Computed values

crystal & symmetry & method & remark & result \\
\hline
ordered InSb$_{0.5}$As$_{0.5}$ & P$\bar{4}$m2, no. 115 & r2SCAN+rVV10 & only rough, in a semimetal & median-to-maximum ratio of the plasma frequencies along the three principal axes 1 \\
La2Zn5Sn & Cmcm & r2SCAN meta-GGA & - & median-to-maximum ratio of the plasma frequencies along the three principal axes 0.75; solar absorptivity of a planar surface 43 %; T$_{vis}$ (daylight, 10 nm thick film) 21 %; −ε′/ε″ (800 nm) 0.00; 800 nm reflectivity 56 %; polarization contrast in reflectance at 800 nm 9 points \\